Simulation summary

Zn2Cu4SiGeSe6Te2 in Pm, monoclinic by r2SCAN => average distance from Si to its 4 nearest neighbors 2.379 Å, average distance from Ge to its 4 nearest neighbors 2.464 Å